Simulation summary

RPBE-D3//r2SCAN+rVV10 predicts that Ru(EtCp)2 adsorbed on bare Ge(100), with buckled dimers (p(2×2)) (coverage 0.78 per nm², intact) (remark: the same calculation in r2SCAN+rVV10 missed its lab check; partly dissociated, with a bond stretched by over 18%) has an electronic adsorption energy ΔE_ads, exothermic negative of -0.99 eV.